hybrid DFT (HSE06) run on Fe2Ni3Cu (space group #123), (110) slab, t_film = 3.5 Å finished: magnetic moment per atom = 1.55 μ_B/atom
AM05 run on MoSe2 (space group #205) finished: magnetic moment per atom = 0.65 μ_B/atom
DFT-PBEsol run on ZrMnRh2 (space group #225), (110) slab, t_film = 6.6 Å finished: magnetic moment per atom = 1.08 μ_B/atom
DFT-PBEsol run on Co2Ni (space group #139), (100) slab, t_film = 3.7 Å finished: magnetic moment per atom = 1.43 μ_B/atom